DFT results

When interstitial C in rhombohedral YOF [R-3m] is calculated with r²SCAN (remark: the spin is unsure; a lower state may be missing), the N_unpaired (q = -1) is 1 and the N_unpaired (q = -2) is 0.0. When gaseous YCl3(thf) (name: trichloro(tetrahydrofuran)yttrium) is calculated with ωB97M-V without VV10//ωB97X-D3(BJ), the dipole moment μ is 7.36 D.